compound; space group; theory; remark; intrinsic thermopower at 300 K with a scattering rate proportional to the density of states [μV K⁻¹]; intrinsic thermopower at 600 K with a scattering rate proportional to the density of states [μV K⁻¹]; intrinsic thermopower at 900 K with a scattering rate proportional to the density of states [μV K⁻¹]
CsCuZrSe3; Cmcm; r2SCAN+SOC; The undoped crystal's own electrons and holes change the coefficient by 10 μV/K or more up to 10¹⁹ per cm³ at 600 K and up to 10¹⁹ at 900 K, and the second set's often at heavier doping and lower temperature too. Those values hang on the gap, and on giving electrons and holes the same relaxation time. r2SCAN usually makes a gap too narrow. HSE06 gives these bands a gap of 0.95 eV; 662; 332; 205
ordered Hg₀.₅Zn₀.₅Te; P-4m2, No. 115; r2SCAN+SOC; The undoped crystal's own electrons and holes change the coefficient by 10 μV/K or more up to 10¹⁸ per cm³ at 600 K and up to 10¹⁹ at 900 K, and the second set's often at heavier doping and lower temperature too. Those values, of which some even have their sign reversed, hang on the gap, and on giving electrons and holes the same relaxation time. r2SCAN usually makes a gap too narrow. HSE06 gives these bands a gap of 0.67 eV; -496; -244; -163